crystal  symmetry  system  functional  computed VBM–CBM gap [eV]
TaPt8  I4/mmm  -1.6% uniaxial strain along [100]  r²SCAN+D3(BJ)-ATM  0.00